First-principles data

- CH3CC/Rh(111): rev-vdW-DF2 shortest bond from adsorbate C to surface Rh 1.94 Å, longest C-C bond length within the adsorbate 1.50 Å, C-H bond length within the adsorbate 1.10 Å